Calculated properties

compound, system, method, remark, energy of reaction per attached molecule starting from the unfunctionalised substrate and the gas (negative if downhill) [eV]
clean Ta(110), "ordered monolayer of the carboxylic acid C5H10O2 (R-COOH → RCOO* + ½ H2, R = butyl), surface density 3.72 molecules per nm², 2 in each cell", r2SCAN+rVV10 on rev-vdW-DF2 geometries, "not checked against measurements; a carboxylate has bent over, and binds through its carbon too", -3.41